formula	system	functional	remark	pre-reaction adsorption energy, negative when bound [eV]	energy change from the separated reactants to the product, at the best site located [eV]
unpassivated Si(100) p(2×2) surface with buckled dimers	reaction CoCp2 → Co(C5H5)* + C5H5* (dissociative adsorption), surface supercell of 1.18 nm²	rev-vdW-DF2//r2SCAN+rVV10	not checked against measurements	-2.15	-2.95